Calculated properties

According to GW (G₀W₀@r2SCAN), H substituting for O (5-fold site) in YAlO3 (Pnma) (4.17% H) has a theoretical largest spacing between adjacent energy levels near the Fermi level of 4.736 eV and a theoretical occupied-unoccupied gap of 2.060 eV.
According to PET-OMat-S (machine-learned potential), tetragonal NiHf4Ge (I422, no. 97) has a volume of 18.9 Å³ per atom.
According to vdW-DF3-opt2, trigonal Bi2In2Au3AgSn2 (P3m1, no. 156) (remark: doubtful: it includes the strain energy of another functional's geometry) has a formation energy from the elements of 0.02 eV/atom.
At the HSE06 hybrid DFT level, Y substituting for Ra in RaSrHfSnO6 (F-43m) (1 in 4) shows a theoretical largest spacing between adjacent energy levels near the Fermi level of 5.280 eV and a theoretical occupied-unoccupied gap of 0.000 eV.